Calculated properties

Q: What does PBEsol give for a (101) film of PtS (about 9 Å thick, with O for the outermost S)?
A: The average nearest-neighbour interatomic distance is 2.155 Å, the vertical distance between the top and bottom atoms is 6.330 Å and the nearest-neighbor distance between a substituted site and the rest of the film is 2.004 Å.

Q: What does PBEsol give for the (100) surface of RuIr in C2/m (4.4 Å film)?
A: The average nearest-neighbour interatomic distance is 2.560 Å, the vertical distance between the film's topmost and bottommost nuclei is 2.063 Å and the smallest interatomic separation is 2.541 Å.

Q: What does PBEsol give for Ge1 Si1 Ti1(100) in C2/m (thickness t = 20.6 Å)?
A: The average nearest-neighbour interatomic distance is 2.525 Å, the vertical distance between the film's topmost and bottommost nuclei is 18.94 Å and the smallest interatomic separation is 2.415 Å.

Q: What does PBE give for Nb1 Si4 Ti1(110) in F222 (thickness t = 6.3 Å)?
A: The average nearest-neighbour interatomic distance is 2.457 Å, the vertical distance between the film's topmost and bottommost nuclei is 5.643 Å and the smallest interatomic separation is 2.386 Å.

Task: estimate the PBEsol result for Ag1 Ta1 W3(010) in Cm (thickness t = 4.6 Å).
Answer: average nearest-neighbour interatomic distance 2.630 Å, vertical distance between the film's topmost and bottommost nuclei 3.145 Å and smallest interatomic separation 2.586 Å

Q: What does PBEsol give for Pb3 Se1 Sn2 Te4(100) in I4mm (thickness t = 8.9 Å)?
A: The average nearest-neighbour interatomic distance is 2.964 Å, the vertical distance between the film's topmost and bottommost nuclei is 7.785 Å and the smallest interatomic separation is 2.795 Å.

Q: What does PBEsol give for FeB-type TiSi(001) in Pnma (thickness t = 9.9 Å)?
A: The average nearest-neighbour interatomic distance is 2.448 Å, the vertical distance between the film's topmost and bottommost nuclei is 9.115 Å and the smallest interatomic separation is 2.366 Å.

Task: estimate the LDA result for the (010) surface of GaAl3As3Sb in Cm (4.1 Å film).
Answer: average nearest-neighbour interatomic distance 2.412 Å, vertical distance between the film's topmost and bottommost nuclei 3.040 Å and smallest interatomic separation 2.383 Å

Q: What does PBEsol give for a sheet of Br7 Cl1 Pd2 Pt2?
A: The average nearest-neighbour interatomic distance is 2.391 Å, the vertical distance between the top and bottom atoms is 5.393 Å, the cell length a is 6.523 Å, the lattice parameter b is 8.417 Å, the average bond length from Cl to its 2 closest atoms is 2.310 Å and the average bond length from Br to its 2 closest atoms is 2.425 Å.

Task: estimate the PBEsol result for Co1 Ni1 Si4(11-20) in R-3m (thickness t = 7.5 Å).
Answer: average nearest-neighbour interatomic distance 2.299 Å, vertical distance between the film's topmost and bottommost nuclei 5.766 Å and smallest interatomic separation 2.273 Å

Q: What does PBE+D3(BJ) give for a sheet of Hg6Si2O7 in C2/m (1 layer)?
A: The average nearest-neighbour interatomic distance is 1.828 Å, the vertical distance between the top and bottom atoms is 4.373 Å, the cell length a is 5.569 Å and the lattice parameter b is 9.802 Å.

Q: What does r²SCAN+D3(BJ) give for a sheet of S4 Ta1 W1 in Pm (1L)?
A: The average nearest-neighbour interatomic distance is 2.423 Å, the vertical distance between the top and bottom atoms is 3.120 Å, the cell length a is 3.260 Å and the lattice parameter b is 5.659 Å.